First-principles data

| compound | system | method | remark | harmonic frequency ω [cm⁻¹] |
|---|---|---|---|---|
| Q³ α-cristobalite SiO2(101) surface (4.9 SiOH nm⁻²) | band of the O-H stretch of OH bonded to Hf and Si (one mode per cell) at the reacting site after the step O-HfCl3* + H2O → O-HfCl2(OH)* + HCl (earlier: HfCl4 binds at O-H and loses Cl as HCl), in-plane cell area of 1.6 nm² | DFT (PBEsol) | such values missed their lab check in r2SCAN+rVV10; the product may have lower forms | 3578 |